First-principles data

DFT-PBEsol predicts that Cu2Co3Ni3 [R-3m] has a density of states within about 0.2 eV of the Fermi energy of 1.361 states/eV per atom, a spin polarisation in the vicinity of the Fermi level of -75.61 % and a maximum spin magnetic moment on a single atom of 1.873 μB.

DFT (r2SCAN) predicts that PtNi3GeSi3 [No. 6] has a density of states within about 0.2 eV of the Fermi energy of 0.303 states/eV per atom.

DFT (r2SCAN) predicts that LuAuGe [P63mc] (remark: doubtful) has a density of states within about 0.2 eV of the Fermi energy of 0.104 states/eV per atom.

DFT (r2SCAN) predicts that FeNi [Pm-3m] has a density of states within about 0.2 eV of the Fermi energy of 1.240 states/eV per atom, a mean Fermi velocity ⟨vF⟩ of 3.261 10⁵ m/s, a spin polarisation in the vicinity of the Fermi level of -78.22 % and a maximum spin magnetic moment on a single atom of 3.046 μB. In the lab, Fe0.5Ni0.5 (alloy, Fm-3m) shows an ordered moment of 2.6 μB (for Fe, neutron diffraction and magnetometry).

PW91 predicts that ZrOHCl [No. 25] (+1.6% equibiaxial strain in (001)) has a density of states within about 0.2 eV of the Fermi energy of 0.579 states/eV per atom and a mean Fermi velocity ⟨vF⟩ of 2.109 10⁵ m/s.

DFT-PBE gives ZrCrN2 [No. 123] ((001) biaxial strain, ε∥ = +2.25%, ε⊥ = 0) a density of states within about 0.2 eV of the Fermi energy of 0.397 states/eV per atom, a mean Fermi velocity ⟨vF⟩ of 5.131 10⁵ m/s, a spin polarisation in the vicinity of the Fermi level of 36.47 %, a maximum spin magnetic moment on a single atom of 2.924 μB, a strain energy of 17.10 meV/atom and an average of the two in-plane principal stresses (tension taken as positive) of 10.54 GPa.

DFT-PBEsol predicts that Zr6FeTeS [No. 174] has a density of states within about 0.2 eV of the Fermi energy of 0.847 states/eV per atom.

DFT (LDA) predicts that TaWTe4 [P-6m2] (-3% biaxial strain in the (0001) plane) has a density of states within about 0.2 eV of the Fermi energy of 0.712 states/eV per atom, a strain energy of 25.71 meV/atom and an average of the two in-plane principal stresses (tension taken as positive) of -5.402 GPa.